Simulation summary

Q: What does rev-vdW-DF2 give for AlI<sub>3</sub> adsorbed on the PF<sub>3</sub>-precovered (3.3 nm⁻²), Al/Co-terminated CoAl(110) surface (periodic surface cell of 0.91 square nanometres) (remark: an adsorbed state may be short-lived)?
A: The Bader charge on the adsorbate (net) is 0.25 e, the work-function difference between the surface with and without the adsorbate is -0.02 eV and the highest harmonic wavenumber of the adsorbate is 386 1/cm.

Task: estimate the r2SCAN+rVV10//rev-vdW-DF2 result for the reaction Ru(tmm)(CO)3* → Ru(tmm)(CO)2* + CO* on Ru(10-15) precovered with 8.9 O per nm² (1.69 nm² cell, tmm: trimethylenemethane) (remark: the same calculation in rev-vdW-DF2 missed its lab check on clean surfaces' barriers; the layer rearranges into a higher form than its reference, and a lower one may exist; an adsorbed state may be short-lived; the layer has a lower arrangement that the search missed; the barrier may be far too high, as the path may not begin at the reactant's lowest pose; the search may have missed a lower arrangement of the layer).
Answer: activation energy from the adsorbed reactant 0.54 eV

Task: estimate the r2SCAN on HSE06 geometries result for Mn on the Al site in α-Al<sub>2</sub>O<sub>3</sub> (R-3c) (charge +1, spin 3/2, about C3 symmetry, nucleus: Al with 6 O at 1.85 to 1.96 Å, 3.28 Å from the atom with the most spin, mean of 3 alike) (remark: the sign means little, as η is near 1).
Answer: ²⁷Al quadrupolar coupling constant -1.73 MHz

Task: estimate the PBEsol on rescaled r2SCAN geometries result for a free-standing (100) slab, 2.93 nm thick, of TiSi (Pnma) (atomic layers: 36, termination: Ti on Si (both faces), unrelaxed first interlayer spacing: 0.86 Å, temperature: 300 K, current direction: [010]) (remark: not checked against measurements).
Answer: conductance per unit width in the ballistic limit (Fermi energy shifted by -0.2 eV) 11.3 G₀/nm, conductance per unit width in the ballistic limit (Fermi energy shifted by -0.1 eV) 9.29 G₀/nm, conductance per unit width in the ballistic limit (Fermi energy shifted by +0.1 eV) 8.22 G₀/nm and conductance per unit width in the ballistic limit (Fermi energy shifted by +0.2 eV) 9.89 G₀/nm

Q: What does r2SCAN give for an O atom (bonded to 1 In and 2 Ga; to 2 In and 2 Ga without the defect; 2.68 Å from the defect) at an O vacancy holding one H (charge +1; as H on metal; the missing O was bonded to 2 In and 2 Ga; nearest metals Ga at 1.8 Å, In at 2.2 Å, Ga at 2.3 Å, In at 2.4 Å and Ga at 3.4 Å) in amorphous In-Ga oxide (In:Ga = 2:1) (remark: such values missed their lab check; a learned potential made the glass; the structure isn't a minimum in HSE06)?
A: The ¹⁷O quadrupolar coupling constant C_Q is 4.81 MHz and the asymmetry parameter η of the electric field gradient tensor is 0.84.

Task: estimate the r2SCAN result for an O atom (bonded to 2 In and 1 Ga at 1.84 to 2.32 Å) in a-InGaZnO (In:Ga:Zn = 1:2:1) (defect-free, melt-quenched sample 6) (remark: such values missed their lab check; a learned potential made the glass).
Answer: ¹⁷O quadrupolar coupling constant C_Q 5.17 MHz and asymmetry parameter η of the electric field gradient tensor 0.30

Q: What does r2SCAN-D4//ωB97X-D3(BJ) give for the gas-phase dissociative ionization e⁻ + La(NH2)(OiPr)2 → La(NH2)(OiPr)⁺ + OiPr + 2 e⁻ (remark: not checked against measurements)?
A: The thermodynamic threshold (T = 0 K) is 9.23 eV.

Task: estimate the r2SCAN result for GaSb (F-43m) with Zn replacing 3.12% of the Ga atoms (5.5×10²⁰ cm⁻³) (periodic doping, neutral charge state, lattice vectors held at pristine r2SCAN+rVV10 values, SOC off) (remark: not checked against measurements).
Answer: rms hole–defect scattering matrix element of the dopant multiplied by supercell volume Ω, for q = 0.52 Å⁻¹ at 0.30 eV from the valence band maximum 44 eV Å³